According to r²SCAN+U, Ba3Fe2RhO9 (space group P63mc) has a shear modulus μ of 64.1 GPa, a Young's modulus of 164 GPa, a lateral contraction ratio ν of 0.28, a crystallographic density Dx of 6.36 g/cm3, a K of 124 GPa and an elastic anisotropy (universal index) of 0.23. At the r²SCAN+rVV10 level, orthorhombic Ba3TiBi3 (space group Cmce) shows a density of states at the Fermi energy including spin-orbit interaction of 0.39 per eV per atom. According to DFT-r2SCAN, primitive tetragonal YRh4B4 has a B–B nearest-neighbor distance of 1.81 Å, a nearest-neighbour Rh–B distance of 2.19 Å and a nearest-neighbour Y–Rh distance of 2.94 Å. At the r²SCAN shifted to the HSE06 gap level, MoSBr (space group F-43m) shows a static refractive index n(0) of 2.93, a high-frequency dielectric constant of 8.56, a refractive index at a wavelength of 589 nm of 3.36, a photon energy at which the direct absorption coefficient reaches 1 μm⁻¹ of 2.11 eV, a calculated absorption edge offset above Eg of 0.32 eV and a photon energy at which the direct absorption coefficient reaches 10 μm⁻¹ of 2.50 eV. At the r²SCAN + spin-orbit coupling level, rhombohedral HgGe2S2 (space group R-3m) shows a spin-splitting energy ΔE (VB) of 0.00 meV, a valence-band spin-splitting constant of 0.00 eV Å, a spin-orbit-induced spin splitting in the conduction band of 0.00 meV and a conduction band spin splitting parameter αc of 0.00 eV Å. According to DFT-HSE06, orthorhombic CoMn2S4 (space group Imma) has a calculated band-gap energy of 0.17 eV. At the DFT-r2SCAN level, Y5PtSe4 (space group I4/mmm) shows a ⟨V_Bader⟩(Y) of 15.9 Å³, a ⟨V_Bader⟩(Pt) of 36.1 Å³ and a ⟨V_Bader⟩(Se) of 31.6 Å³. According to DFT-r2SCAN, monoclinic Zr6P2S (space group C2/m) has a main component Vzz of the EFG tensor at P of -1.82 ×10²¹ V/m², a η of the EFG at P of 0.28, a main component Vzz of the EFG tensor at S of -1.89 ×10²¹ V/m², a η of the EFG at S of 0.60, a S quadrupolar coupling constant CQ (absolute value) of 3.17 MHz and a highest ν_NQR(S) of 1.68 MHz.